Computed values

With r2SCAN, we obtain for orthorhombic Sr2Pd4In5 (Fmmm) a main component V_zz of the EFG tensor at Sr of 5.50 ×10²¹ V/m², a η_Q(Sr) of 0.49, a magnitude of C_Q(Sr) of 40.5 MHz, a position of the highest-frequency peak in the strontium NQR spectrum of 6.62 MHz, a main component V_zz of the EFG tensor at Pd of -3.32 ×10²¹ V/m² and a η_Q(Pd) of 0.12. With r²SCAN+rVV10, we obtain for monoclinic K3FeSe3 (P21/c) a main component V_zz of the EFG tensor at Fe of 3.05 ×10²¹ V/m² and a η_Q(Fe) of 0.41. Calculations on Sr7Hf(BO3)6 (R-3) with r2SCAN yield a main component V_zz of the EFG tensor at Hf of 10.5 ×10²¹ V/m², a η_Q(Hf) of 0.00, a magnitude of C_Q(Hf) of 856 MHz, a position of the highest-frequency peak in the hafnium NQR spectrum of 183 MHz, a main component V_zz of the EFG tensor at B of 2.65 ×10²¹ V/m² and a η_Q(B) of 0.38. Calculations on hexagonal KZnP (P-6m2) with r²SCAN+rVV10 yield a main component V_zz of the EFG tensor at K of -2.11 ×10²¹ V/m², a η_Q(K) of 0.00, a magnitude of C_Q(K) of 3.08 MHz, a position of the highest-frequency peak in the potassium NQR spectrum of 1.54 MHz, a main component V_zz of the EFG tensor at Zn of 14.4 ×10²¹ V/m² and a η_Q(Zn) of 0.00. With r²SCAN+U, we obtain for rhombohedral NiPd(BO3)2 (R-3) a main component V_zz of the EFG tensor at Ni of -0.53 ×10²¹ V/m², a η_Q(Ni) of 0.04, a magnitude of C_Q(Ni) of 2.07 MHz, a position of the highest-frequency peak in the nickel NQR spectrum of 1.04 MHz, a main component V_zz of the EFG tensor at B of 2.71 ×10²¹ V/m² and a η_Q(B) of 0.00. With r2SCAN, we obtain for monoclinic Sr2AlUS6 (P21/c) a main component V_zz of the EFG tensor at Sr of -2.62 ×10²¹ V/m², a η_Q(Sr) of 0.29, a magnitude of C_Q(Sr) of 19.3 MHz, a position of the highest-frequency peak in the strontium NQR spectrum of 3.20 MHz, a main component V_zz of the EFG tensor at Al of 0.47 ×10²¹ V/m² and a η_Q(Al) of 0.46. Calculations on MnFe14Co (Cmmm) with r2SCAN yield a main component V_zz of the EFG tensor at Mn of 1.11 ×10²¹ V/m², a η_Q(Mn) of 0.40, a magnitude of C_Q(Mn) of 8.86 MHz, a position of the highest-frequency peak in the manganese NQR spectrum of 2.58 MHz, a main component V_zz of the EFG tensor at Co of 0.57 ×10²¹ V/m² and a η_Q(Co) of 0.82. With r²SCAN+rVV10, we obtain for tetragonal AgGaCl4 (I-4) a main component V_zz of the EFG tensor at Cl of 15.7 ×10²¹ V/m², a η_Q(Cl) of 0.59, a magnitude of C_Q(Cl) of 31.1 MHz and a position of the highest-frequency peak in the chlorine NQR spectrum of 16.4 MHz. With r2SCAN, we obtain for tetragonal GaOsO4 (I41md) a main component V_zz of the EFG tensor at Ga of 3.05 ×10²¹ V/m², a η_Q(Ga) of 0.83, a magnitude of C_Q(Ga) of 12.6 MHz and a position of the highest-frequency peak in the gallium NQR spectrum of 7.00 MHz. With r2SCAN, we obtain for orthorhombic Hf4Zn3Al (Pmm2) a main component V_zz of the EFG tensor at Al of 2.28 ×10²¹ V/m², a η_Q(Al) of 0.02, a magnitude of C_Q(Al) of 8.06 MHz and a position of the highest-frequency peak in the aluminum NQR spectrum of 2.42 MHz. Calculations on cubic K4Mg3MnF12 (Im-3m) with r²SCAN+U yield a main component V_zz of the EFG tensor at K of 0.50 ×10²¹ V/m², a η_Q(K) of 0.00, a magnitude of C_Q(K) of 0.724 MHz, a position of the highest-frequency peak in the potassium NQR spectrum of 0.362 MHz, a main component V_zz of the EFG tensor at Mg of -0.76 ×10²¹ V/m² and a η_Q(Mg) of 0.00. With r2SCAN, we obtain for tetragonal BaMgZn2Al (I4mm) a main component V_zz of the EFG tensor at Al of 1.29 ×10²¹ V/m², a η_Q(Al) of 0.00, a magnitude of C_Q(Al) of 4.56 MHz and a position of the highest-frequency peak in the aluminum NQR spectrum of 1.37 MHz.